Computed values

Au8AgZn5 (space group I-4), In substituting for Zn (site 1 of 2), 1 in 10
functional: PET-OMat-S (machine-learned potential)
substitution energy E_sub: 0.27 eV

Au8Cu7Mo (space group Cmmm), far pair
functional: DFT-r2SCAN
closest separation of the Mo atom pair: 4.508 Å